Calculated properties

At the r2SCAN level, a random solid solution of NbCr₀.₇₅Ni₀.₂₅P [Pnma, orthorhombic] shows a formation energy of -0.79 eV per atom.
According to r2SCAN with HSE06 band edges, a Pd-on-Cd antisite defect (Pd_Cd) in CdPdF₆ [R3̄, rhombohedral] (remark: further charges may be stable) has a transition level above valence band (+2/+1) of 0.80 eV, a transition level below conduction band (+2/+1) of 3.28 eV, a transition level above valence band (+1/0) of 1.64 eV and a transition level below conduction band (+1/0) of 2.45 eV.
At the r2SCAN level, the (001) surface of TiW5 [Cmmm] (ending in TiW2 over 3 W) shows a work function of 4.73 eV.
At the r2SCAN with HSE06 band edges level, a Se vacancy defect (Vac_Se) in YScO₂Se [P2₁/m, monoclinic] (at the allowed chemical potentials that minimize its formation energy) (remark: further charges may be stable) shows a formation energy with Fermi level at valence band top (charge +2) of -1.62 eV, a formation energy with Fermi level at valence band top (charge +1) of -0.02 eV and a formation energy with Fermi level at valence band top (charge 0) of 2.33 eV.
At the HSE06 level, the (010) surface of HfTi3O8 [P-1] (ending in O over O, O, O and Hf, from the bulk band edges) shows an electron affinity of 4.32 eV.
At the r2SCAN+U level, the Cs₂Ni(NO₃)₄(001) surface [P1̄, triclinic] (outermost layer O, subsurface O and CsN) shows a surface energy of 0.12 J/m².
According to r2SCAN, the Nb₂P₅(101) surface [Pnma, orthorhombic] (outermost layer P, subsurface half a layer of P and P) has a work function of 5.23 eV.
According to HSE06, a S–Si defect pair (S_O–Si_Ga) in β-Ga₂O₃ [C2/m, monoclinic] (remark: S_O–Si_Ga(+5) has rearranged away from the named sites; S_O–Si_Ga(+5) may not be converged; the host may rearrange around S_O–Si_Ga(+5); S_O(+4) may not be converged; the host may rearrange around S_O(+4)) has a binding energy (positive if they attract) (S_O(+4) + Si_Ga(+1) → S_O–Si_Ga(+5)) of -1.62 eV.